Calculated properties

Crystal; Method; Remark; Terrace hopping rate per path at 25 °C [s⁻¹]; Terrace hopping rate per path at 100 °C [s⁻¹]; Terrace hopping rate per path at 250 °C [s⁻¹]
one adsorbed titanium atom at a step with a triangular microfacet (B type) on the (111) surface of palladium; transition-state theory on PBEsol; "the same calculation in r2SCAN+rVV10 missed its lab check on barriers; the adatom is metastable, as it's lower once it enters or rearranges the surface; the program warned about an electronic state"; 1.8e+10; 5.4e+10; 1.9e+11